First-principles data

| formula | symmetry | theory | polycrystalline transverse sound velocity [km/s] | Debye temperature (elastic) [K] |
|---|---|---|---|---|
| monoclinic Ta$_2$Y$_3$La$_2$O$_{12}$ | C2/m | PBEsol | 3.082 | 426.4 |
| monoclinic Bi$_3$Sr$_6$I$_2$Br | C2/m | PET-OMat-S (machine-learned potential) | 1.441 | 138.3 |
| Rh2Ru | Immm | r2SCAN | 3.912 | 540.1 |
| monoclinic bismuth orthoniobate (BiNbO$_4$) | C2/c | PBEsol | 2.677 | 380.0 |
| Ba3Mg2ZnCu6 | C2/m | PET-OMAD-S (machine-learned potential) | 1.637 | 191.3 |
| Ba3SrCu2O4Se2 | I4mm | SevenNet-0 (machine-learned potential) | 2.221 | 270.2 |
| rhombohedral AuK$_3$SeS | R3c | PBEsol | 1.549 | 161.7 |
| rhombohedral CoTlF$_6$ | R-3 | PBEsol | 1.845 | 252.3 |